- orthorhombic chromium monoboride, +3.6% shear strain between [100] and [010]: PBEsol+DMFT calculated band gap 0.00 eV [expt.: unstrained CrB (orthorhombic, Bf type, Cmcm): band gap 0 eV (metallic, no gap)]